First-principles data

DFT-r2SCAN run on Rh2NiAl4(11-20) slab (space group R-3m), slab thickness = 10.3 Å finished: average nearest-neighbor distance ⟨dNN⟩ = 2.481 angstrom, extent of the slab's atomic coordinates along the surface normal = 8.331 angstrom, minimum interatomic distance = 2.418 angstrom
DFT-r2SCAN run on Pt3AuZn4(110) slab (space group P4/mmm), slab thickness = 8.1 Å finished: specific surface energy = 1.6 J/m²
DFT-HSE06 run on Cu3NiAl6 (space group Amm2) finished: cell volume per atom = 14 Å3/atom
DFT-PBEsol run on SrPdIn (space group P31m) finished: density of states within about 0.4 eV of the Fermi energy = 0.557 states/eV per atom
DFT-PBEsol run on CaAg2Ga(10-10) slab (space group R-3m), slab thickness = 3.9 Å finished: density of states within about 0.2 eV of the Fermi energy = 0.518 states/eV per atom
r2SCAN+D3(BJ) run on ordered In0.75Ga0.25Se0.75S0.25 (space group Pmc2_1) finished: enthalpy of formation = -0.7 eV atom⁻¹
DFT-PBEsol run on TiNbCo4Ag2 (space group P-4m2), V(Ti)^{×} center, supercell of 32 atoms finished: average outward displacement of the defect's nearest neighbors = -0.007 angstrom, max. displacement of host atoms = 0.146 angstrom
BEEF-vdW run on Zr3Te2Se (space group Cmcm) finished: theoretical energy band gap = 0.0 eV
PET-OMat-S (machine-learned potential) run on ZrBr2Cl (space group Amm2), V(Cl)^{×} center, 32-atom supercell, referenced to the pure elements (remark: doubtful: it includes the strain energy of another functional's geometry) finished: energy of formation = 3.8 eV
DFT-PBEsol run on Ti3CS (space group Cmcm), neutral C vacancy, 30-atom cell finished: density of states within about 0.4 eV of the Fermi energy = 0.519 states/eV per atom
DFT-HSE06 run on TiWRu3Co3 (space group P4mm), Ti(Co)^{×} center (next to 6 Co, 2 Ru, 2 Ti and 2 W), supercell of 32 atoms finished: density of states within about 0.4 eV of the Fermi energy = 0.607 states/eV per atom
HSEsol run on Sn5Ge7 (space group Cm), Si(Ge) center (site 2 of 7), 14.3% Si doping finished: density of states within about 0.4 eV of the Fermi energy = 0.033 states/eV per atom
DFT-r2SCAN run on Ti2InN(11-20) slab (space group R-3m), slab thickness = 4.6 Å finished: WF = 3.8 eV
optB88-vdW run on CaGa3Al (space group I4mm), Cd substituting for Al, 1 in 9 finished: density of states within about 0.4 eV of the Fermi energy = 0.261 states/eV per atom
r2SCAN-L run on Ga3P2As (space group Pmn21), neutral Ga vacancy (next to 3 As and 1 P), 24-atom cell, from the pure elements (remark: doubtful: it includes the strain energy of another functional's geometry) finished: energy of formation = 3.6 eV
DFT-r2SCAN run on Ti2Pt(100) slab (space group I4/mmm), slab thickness = 9.4 Å finished: specific surface energy = 2.4 J/m²